HfZr3Ni4Ga2Sb2 [C2] was studied in GGA-PBEsol, where its energy of mixing from Zr2Ni2GaSb and Hf2Ni2GaSb in the I-42d structure equals 0.242 meV/atom.